Formula & Space group & Method & Computed bandgap energy [eV] \\
\hline
La$_{2}$PdAu$_{3}$Al$_{4}$ & P-4m2, tetragonal & DFT (r2SCAN) & 0.00 \\
LiCrGeS$_{3}$ & P2$_{1}$/m, monoclinic & hybrid DFT (HSE06) & 1.66 \\
KPdRhF$_{6}$ & Imma, orthorhombic & DFT (r2SCAN) & 1.51 \\
Cd$_{6}$PdO$_{8}$ & Fm-3m, cubic & hybrid DFT (HSE06) & 1.52 \\
Cs$_{2}$Zn$_{2}$Si$_{8}$O$_{19}$ & C2, monoclinic & hybrid DFT (HSE06) & 6.27 \\
C7H8N2OS & P21/c & hybrid DFT (HSE06) & 4.44 \\
Na$_{2}$BeSnCl$_{6}$ & R3, rhombohedral & r2SCAN+rVV10 & 4.34 \\
Ni2Pt & Cm & hybrid DFT (HSE06) & 0.00 \\